Simulation summary

TiMo₃ (Immm) | DFT (r2SCAN) | average volume per atom: 15.6 Å^3/atom
PtTe2 (P-3m1) | SevenNet-0 (machine-learned potential) (remark: without LO-TO splitting) | highest-frequency Γ mode without LO–TO splitting: 121 cm^-1
YCo₂Ag (P4/mmm) | MACE-MPA-0 (machine-learned potential) | Voigt–Reuss–Hill shear modulus: 40.84 GPa | Young's modulus (Voigt–Reuss–Hill average): 108.6 GPa | c11: 153.9 GPa | c12: 76.16 GPa | c13: 94.35 GPa | c33: 120.7 GPa
Sr3Ga3Ge2SbO14 (P321), +3% biaxial strain in the (0001) plane | r2SCAN+D3(BJ) | lowest zone-centre optic mode frequency (negative when imaginary): 39.87 cm^-1 | ⟨ε∞⟩: 3.231 | zero-frequency electronic refractive index (directional average): 1.798 | optical anisotropy Δn (ne − no): -0.001
Cs₂ZnCl₄ (I4/mmm) | DFT (PBEsol) | E_f: -1.70 eV/atom; vs experiment: Cs2ZnCl4 (Pnma): formation enthalpy = -1340.5 kJ/mol, or -1.9847 eV/atom (298.2 K, solution calorimetry)
HfZrTiN₂ (R3m) | hybrid DFT (HSE06) | DOS near EF (about ±0.2 eV): 0.252 states/eV per atom
InAlO₃ (Cmc2₁) | HSE06+D3(BJ) (remark: without LO-TO splitting) | highest-frequency Γ mode without LO–TO splitting: 816 cm^-1
Ni₃In₂Sb (P6/mmm) | SG4 | average volume per atom: 16.7 Å^3/atom
SnPtS2Se2 (C2/m) | PET-MAD-S 1.6+D3(BJ) (machine-learned potential) | average volume per atom: 22.9 Å^3/atom
TaF₄ (I4/mmm) | DFT-LDA | average volume per atom: 11.9 Å^3/atom
Rb2V2BrCl5 (Amm2) | DFT (PBEsol) (remark: not the ground state; doubtful: the cells may be in different spin or electronic states, so their differences needn't come from the stated change) | highest Γ-point phonon frequency of the simulation cell: 313.4 cm^-1
Zr₃As₂O₃ (Cmcm) | SevenNet-l3i5 (machine-learned potential) | E_f: -1.95 eV/atom
epsilon-TiO | GFN1-xTB (tight binding) (remark: without LO-TO splitting) | highest-frequency Γ mode without LO–TO splitting: 480 cm^-1
ZrVP (P6̄2m) | hybrid DFT (HSE06) | net magnetization: 0.48 μB per atom
Ca₅VO₆ (C2/m) | PBEsol+DMFT (remark: not the ground state) | maximum dynamically screened moment of a d shell in the paramagnetic state: 2.936 Bohr magnetons | highest instantaneous on-site magnetic moment of the d electrons: 3.005 Bohr magnetons
Hg2Cd4SeTe5 (P3m1) | GAM | bulk elastic modulus: 29 GPa
NaCu₂VSe₄ (P4̄2m) | DFT (PBEsol) (remark: without LO-TO splitting) | highest-frequency Γ mode without LO–TO splitting: 358 cm^-1
CaO₃ (Aea2) | DFT (r2SCAN) | direction-averaged hole mass mh (harmonic mean): 1.984 m_0
GaNbO₄ (I4̄) | MACE-MPA-0+D3(BJ) (machine-learned potential) (remark: without LO-TO splitting) | highest-frequency Γ mode without LO–TO splitting: 866 cm^-1
RbLiCdO₂ (C2/m) | MACE-MPA-0+D3(BJ) (machine-learned potential) | E_f: -1.50 eV/atom
Pb₄CGe₃ (P4̄m2), (001) plane strained biaxially by +3% | DFT (r2SCAN) (remark: without LO-TO splitting) | highest-frequency Γ mode without LO–TO splitting: 354 cm^-1
ZnAlPSe (R3m) | DFT (r2SCAN) | direction-averaged hole mass mh (harmonic mean): 0.336 m_0
Na₂ZnSiSe₄ (I4̄2m) | r2SCAN+D3(BJ) | lowest zone-centre optic mode frequency (negative when imaginary): 76.50 cm^-1 | ⟨ε∞⟩: 5.564 | zero-frequency electronic refractive index (directional average): 2.359 | optical anisotropy Δn (ne − no): 0.300
Y4Hf3ZrBi4 (C2/m) | HISS | average volume per atom: 26.1 Å^3/atom
Na2Ba2BiSb (P-4m2) | DFT (PBEsol) | CBM effective mass: 0.18 m_0
PtAuIn (Imma) | hybrid DFT (HSE06) | DOS near EF (about ±0.2 eV): 0.142 states/eV per atom | Voigt–Reuss–Hill shear modulus: 48.71 GPa | Young's modulus (Voigt–Reuss–Hill average): 128.6 GPa | Poisson's ratio (Hill): 0.320 | isotropic aggregate VP: 3.716 km/s | polycrystalline shear wave velocity: 1.913 km/s
3R-MoSe₂ (R3m), +1% [11̄00] uniaxial strain | HSE06+D3 | average volume per atom: 20.2 Å^3/atom
Si₅C (P3m1), 4 GPa | hybrid DFT (HSE06) (remark: without LO-TO splitting) | highest-frequency Γ mode without LO–TO splitting: 775 cm^-1
Mn₂FeMoO₆ (R3) | hybrid DFT (HSE06) (remark: doubtful) | net magnetization: 1.00 μB per atom
HfNi2P2 (I4/mmm) | MACE-MPA-0 (machine-learned potential) | E_f: -0.78 eV/atom
Li₂SiSeS₂ (Cc) | LC-ωPBE | average volume per atom: 20.2 Å^3/atom
Gd₃Te₂Se (P3̄m1) | HSE06+SOC (remark: not the ground state) | net magnetization: 3.58 μB per atom